Calculations on chalcopyrite BeCN2 (I-42d) with r2SCAN+rVV10 yield a compression modulus of 335 GPa.

With r²SCAN, we obtain for HfPtSi (F-43m, no. 216) a compression modulus of 174 GPa.